Calculated properties

| Compound | System | Theory | Remark | Quadrupole coupling C_Q of ⁶⁷Zn [MHz] |
|---|---|---|---|---|
| non-crystalline InGaZnO4 formed by cooling at 3 kelvin per picosecond | Zn atom (bonded to 4 O; 3.64 Å from the defect) at interstitial H (charge -1; as a hydroxyl; nearest metals Ga at 2.4 Å, Ga at 2.4 Å, Zn at 2.5 Å, In at 3.1 Å and In at 3.2 Å) | HSE06 on r2SCAN geometries | such values missed their lab check; a learned potential made the glass; metals trap two of the electrons, and in HSE06 such forms are almost never as stable as charge +1; includes a lasting rearrangement of the glass | 21.4 |